DFT results

Q: What does GGA-PBEsol give for Ag₆AlSn₃ in Cm, monoclinic (on the lattice of Ag6AlGa3) (remark: doubtful)?
A: The mean density of states in a window of roughly ±0.2 eV centred on EF is 0.304 states/eV per atom.

Task: estimate the SCAN+rVV10 result for PbTe in I4/mmm.
Answer: mean density of states in a window of roughly ±0.2 eV centred on EF 0.083 states/eV per atom

Q: What does HSE12 give for Pd₂PtZn₆ in C2/m, monoclinic?
A: The mean density of states in a window of roughly ±0.2 eV centred on EF is 0.195 states/eV per atom.

Task: estimate the mTASK result for Al₄Au₂La₂PdPt in Amm2, orthorhombic (remark: doubtful).
Answer: mean density of states in a window of roughly ±0.2 eV centred on EF 0.490 states/eV per atom

Q: What does optB86b-vdW give for GaMnPd₂ in Fm-3m, cubic (at 20 GPa) (remark: doubtful: the average over energy may be far from the value at the Fermi level itself, and can even change the other way)?
A: The mean density of states in a window of roughly ±0.2 eV centred on EF is 0.481 states/eV per atom and the DOS spin polarization near EF is -23.62 %.

Task: estimate the GGA-PBEsol result for C₂Hf₂TiW₃ in P3m1, trigonal.
Answer: mean density of states in a window of roughly ±0.2 eV centred on EF 0.940 states/eV per atom

Task: estimate the GGA-PBEsol result for Co₃Ni₂PdPt₂ in Pmmm, orthorhombic (-1.2% uniaxial strain along [001]).
Answer: mean density of states in a window of roughly ±0.2 eV centred on EF 1.204 states/eV per atom, DOS spin polarization near EF -66.99 %, highest spin moment of any atom 1.848 μ_B, E(ε) − E(0) 1.128 meV atom⁻¹ and σ_uniaxial (tensile > 0) -2.410 GPa

Task: estimate the r2SCAN meta-GGA result for Co₂Fe₇ in P-3m1, trigonal (+0.5% biaxial strain in the (0001) plane).
Answer: mean density of states in a window of roughly ±0.2 eV centred on EF 0.328 states/eV per atom, DOS spin polarization near EF -25.24 % and highest spin moment of any atom 2.832 μ_B

Task: estimate the GGA-PBEsol result for ThSi2-type YSi2 in I41/amd.
Answer: mean density of states in a window of roughly ±0.2 eV centred on EF 0.408 states/eV per atom

Task: estimate the r2SCAN meta-GGA result for In₅LaLi in P4/mmm, tetragonal.
Answer: mean density of states in a window of roughly ±0.2 eV centred on EF 0.389 states/eV per atom, G_Hill 26.62 GPa, Young's modulus (Voigt–Reuss–Hill average) 66.99 GPa, c11 81.03 GPa, c12 17.51 GPa and c13 33.42 GPa

Task: estimate the revTPSS result for CrPt4 in I4/m (remark: not the ground state).
Answer: mean density of states in a window of roughly ±0.2 eV centred on EF 1.416 states/eV per atom, DOS spin polarization near EF 30.55 % and highest spin moment of any atom 2.733 μ_B

Q: What does r2SCAN meta-GGA give for CMo₂NNb₂ in P3m1, trigonal?
A: The mean density of states in a window of roughly ±0.2 eV centred on EF is 0.504 states/eV per atom.

Task: estimate the LDA (VWN) result for gamma-AlTi (-0.5% uniaxial strain along [001]).
Answer: mean density of states in a window of roughly ±0.2 eV centred on EF 0.935 states/eV per atom and ⟨vF⟩ 3.588 10⁵ m/s

Q: What does rSCAN give for NbPt₆Sn in P4/mmm, tetragonal?
A: The mean density of states in a window of roughly ±0.2 eV centred on EF is 0.604 states/eV per atom.

Q: What does DFT-LDA give for Al₅PdY in P4/mmm, tetragonal (+0.5% uniaxial strain along [100])?
A: The mean density of states in a window of roughly ±0.2 eV centred on EF is 0.318 states/eV per atom.

Q: What does TPSS give for Ag₂CoSc₃ in P4/mmm, tetragonal?
A: The mean density of states in a window of roughly ±0.2 eV centred on EF is 0.726 states/eV per atom, the DOS spin polarization near EF is 7.76 % and the highest spin moment of any atom is 0.974 μ_B.

Q: What does GGA-PBEsol give for B2 NiTi?
A: The mean density of states in a window of roughly ±0.2 eV centred on EF is 1.384 states/eV per atom and the ⟨vF⟩ is 3.431 10⁵ m/s.

Q: What does GGA-PBEsol give for InMg₂Ru in P6₃/mmc, hexagonal?
A: The mean density of states in a window of roughly ±0.2 eV centred on EF is 0.516 states/eV per atom.

Q: What does r2SCAN meta-GGA give for orthorhombic NiGe in Pnma (+2% biaxial strain in the (001) plane, other dimensions held)?
A: The mean density of states in a window of roughly ±0.2 eV centred on EF is 0.278 states/eV per atom and the mean in-plane normal stress in the tension-positive convention is 6.497 GPa.

Q: What does WC give for CoFePdV in Pmmm, orthorhombic (remark: doubtful)?
A: The mean density of states in a window of roughly ±0.2 eV centred on EF is 0.510 states/eV per atom, the ⟨vF⟩ is 3.263 10⁵ m/s, the DOS spin polarization near EF is -77.36 % and the highest spin moment of any atom is 2.129 μ_B.

Q: What does HSE12 give for O₂P₂Te in I4/mmm, tetragonal?
A: The mean density of states in a window of roughly ±0.2 eV centred on EF is 0.151 states/eV per atom.

Task: estimate the HSE06 hybrid DFT result for Ge₂Te₃ in P-31m, trigonal (+1.5% uniaxial strain along [0001], other dimensions held).
Answer: mean density of states in a window of roughly ±0.2 eV centred on EF 0.308 states/eV per atom

Task: estimate the r2SCAN+rVV10 result for Ag₄Cu₄Rh in I4/mmm, tetragonal.
Answer: mean density of states in a window of roughly ±0.2 eV centred on EF 0.350 states/eV per atom

Q: What does v2-sregTM give for Al₃CoTi₂ in R-3m, rhombohedral?
A: The mean density of states in a window of roughly ±0.2 eV centred on EF is 0.960 states/eV per atom.

Task: estimate the GGA-PBEsol result for AuCu3Sn4 in C2/m (-2.4% biaxial strain in the (100) plane).
Answer: mean density of states in a window of roughly ±0.2 eV centred on EF 0.315 states/eV per atom, E(ε) − E(0) 12.67 meV atom⁻¹ and mean in-plane normal stress in the tension-positive convention -4.373 GPa

Q: What does GGA-PBEsol give for O₃RuSr in Imma, orthorhombic (+2% biaxial strain in the (010) plane, other dimensions held)?
A: The mean density of states in a window of roughly ±0.2 eV centred on EF is 0.460 states/eV per atom, the DOS spin polarization near EF is -26.17 %, the highest spin moment of any atom is 1.306 μ_B, the E(ε) − E(0) is 11.85 meV atom⁻¹ and the mean in-plane normal stress in the tension-positive convention is 8.045 GPa.
In the lab, unstrained O3RuSr (perovskite, Pnma) shows an ordered moment of 1.4 μB (for Ru, neutron diffraction).

Task: estimate the r2SCAN meta-GGA result for CoRuV₆ in Pm-3, cubic (+0.5% uniaxial strain along [001]).
Answer: mean density of states in a window of roughly ±0.2 eV centred on EF 0.773 states/eV per atom, E(ε) − E(0) 0.333 meV atom⁻¹ and σ_uniaxial (tensile > 0) 1.783 GPa

Task: estimate the r2SCAN meta-GGA result for NbSiV₂ in Ama2, orthorhombic (+1% biaxial strain in the (100) plane, other dimensions held).
Answer: mean density of states in a window of roughly ±0.2 eV centred on EF 1.318 states/eV per atom, E(ε) − E(0) 4.431 meV atom⁻¹ and mean in-plane normal stress in the tension-positive convention 4.324 GPa

Task: estimate the r2SCAN meta-GGA result for Au₃CoSn₄ in P-3m1, trigonal.
Answer: mean density of states in a window of roughly ±0.2 eV centred on EF 0.399 states/eV per atom, G_Hill 33.25 GPa, Young's modulus (Voigt–Reuss–Hill average) 89.79 GPa, c11 134.4 GPa, c12 87.15 GPa and c13 73.45 GPa

Task: estimate the r2SCAN meta-GGA result for IrMoSi in P-62m, hexagonal.
Answer: mean density of states in a window of roughly ±0.2 eV centred on EF 0.808 states/eV per atom

Q: What does r2SCAN meta-GGA give for Te₄Zr₅ in I4/m, tetragonal (-4.5% biaxial strain in the (001) plane)?
A: The mean density of states in a window of roughly ±0.2 eV centred on EF is 0.551 states/eV per atom, the E(ε) − E(0) is 47.62 meV atom⁻¹ and the mean in-plane normal stress in the tension-positive convention is -6.809 GPa.

Q: What does vdW-DF-C09 give for LuCu2Si in Cmcm?
A: The mean density of states in a window of roughly ±0.2 eV centred on EF is 0.411 states/eV per atom.